Simulation summary

r2SCAN meta-GGA gives the (100) surface of LuPb2 (I4/mmm) (7.7 Å film) a specific surface energy of 0.82 J m-2.
vdW-DF2 gives a sheet of InSiTe3 (P-31m) (2 layers) an ionization potential (IP) of 5.60 eV.
SOGGA11 predicts that a neutral Ge-on-Al antisite (GeAl) (next to 3 Ge and 1 Pt) in Al6Ge4PtY2 (R-3m) (supercell size: 52 atoms, reference: pure elements) (remark: doubtful: it includes the strain energy of another functional's geometry) has an energy of formation of 1.32 eV.
HSE06 hybrid DFT predicts that substitutional Cr on the Fe site (CrFe) in Fe3Te8 (R-3) (1/9 substitution) has a net spin magnetisation per cell of 13.89 μ_B and a largest on-site spin moment of 3.423 μ_B.
WC gives a (001) film of Hf2Sn (about 14 Å thick) a calculated bandgap energy of 0.00 eV.
BEEF-vdW predicts that In substituting for Hg in a sheet of HgI2 (1 in 8) has a workfunction of 4.98 eV.
r2SCAN meta-GGA predicts that substitutional Hf on the Zr site (HfZr) in MoO4Zr (I4_1/amd) (1/4 substitution) has a unit-cell edge length a of 5.007 Å, a lattice constant c of 10.02 Å, a ⟨d⟩ from the doped site to its 8 NNs of 2.179 Å and a volume change per atom of -0.226 %.
TASK gives NiS4V2 (C2/m) a density of states within about 0.2 eV of the Fermi energy of 0.640 states/eV per atom.
r2SCAN meta-GGA predicts that MnRh2Ti (110) (P4/mmm) (t_film = 6.5 Å) (remark: doubtful) has a spin polarization around the Fermi energy of 11.94 %.
r2SCAN+SOC gives the neutral vanadium vacancy (Vac_V) (site 2 of 2) in AuC2CuV4 (P-6m2) (supercell of 32 atoms) a density of states within about 0.4 eV of the Fermi energy of 0.703 states/eV per atom.
GGA-PBEsol gives CSi2 (100) (I-4m2) (t_film = 4.9 Å) a calculated bandgap energy of 0.00 eV.
r2SCAN meta-GGA predicts that Se substituting for As (site 4 of 4) in In7GaAs4Sb4 (Pm) (1 in 8) (remark: doubtful) has a substitution energy E_sub of -0.26 eV.
r2SCAN meta-GGA gives Y3Ru2Al9 (Immm) a unit-cell edge length a of 4.306 Å, a b-axis length of 9.549 Å and a lattice constant c of 12.42 Å.
r2SCAN meta-GGA predicts that substitutional F on the O site (FO) (next to 2 Ge) in AlGeO5Y (Pbam) (1/20 substitution) has a substitution energy E_sub of 1.74 eV.
r2SCAN meta-GGA gives substitutional Bi on the Sn site (BiSn) in Ag2S3SeSnSr (P1) (1/4 substitution) a unit-cell edge length a of 6.329 Å, a b-axis length of 6.434 Å, a lattice constant c of 6.457 Å, a ⟨d⟩ from the doped site to its 4 NNs of 2.692 Å and a volume change per atom of 0.123 %.
r2SCAN meta-GGA predicts that a (001) film of MnNi2 (~11 Å slab cut parallel to {100} of the cubic parent structure, with Co occupying the outermost Mn sites) (remark: doubtful) has a density of states within about 0.2 eV of the Fermi energy of 0.744 states/eV per atom.
HSE06 hybrid DFT predicts that B4Nb3 (010) (Immm) (t_film = 8.2 Å) (remark: doubtful: it includes the strain energy of another functional's geometry) has a specific surface energy of 4.06 J m-2.
BEEF-vdW gives ordered Ta0.625Nb0.375 (110) (P4/mmm) (t_film = 11.6 Å) a workfunction of 4.82 eV.
vdW-DF3-opt1 predicts that a (110) film of NbPd2 (ca. 9 Å thick, outermost niobium exchanged for hafnium) has a workfunction of 4.52 eV.
r2SCAN meta-GGA predicts that Ti substituting for W in NbWIr6 (P-6m2) (1 in 6) has a density of states within about 0.4 eV of the Fermi energy of 0.415 states/eV per atom.
GGA-PBEsol gives CoTi2 (100) (I4/mmm) (t_film = 11.8 Å) a specific surface energy of 2.63 J m-2.
GGA-PBEsol gives the (010) surface of MgLa2Co2 (Immm) (5.7 Å film) a specific surface energy of 0.92 J m-2.
GGA-PBEsol gives substitutional Se on the As site (SeAs) in As2La2O2PdZn (P-4m2) (1/8 substitution) a substitution energy E_sub of -0.83 eV.
r2SCAN+SOC gives substitutional Sb on the Ge site (SbGe) in AuBaGe (P2_13) (1/8 substitution) a density of states within about 0.4 eV of the Fermi energy of 0.450 states/eV per atom.